{"compound": "TiMoS2Se2", "space_group": "P3m1, #156", "system": "under uniaxial strain of +1.5% in the [11-20] direction, other dimensions fixed", "method": "LDA", "strain energy per atom [meV atom⁻¹]": 2.215, "uniaxial tensile stress (negative in compression) [GPa]": 2.564}
{"compound": "CdNiCl4", "space_group": "C2/m, #12", "system": "uniaxial [010] strain of -1.2%", "method": "LDA+U", "largest local spin magnetic moment μ_spin [μ_B]": 1.676}
{"compound": "MnFeCo3Ni3", "space_group": "P-4m2, #115", "system": "ε_biax = +2% in the (001) plane", "method": "revTPSS", "total magnetic moment per atom [μB per atom]": 1.58}
{"compound": "Ga5P2As2Sb", "space_group": "Cm, #8", "method": "LDA", "mh* (harmonic average over directions) [m₀]": 0.085}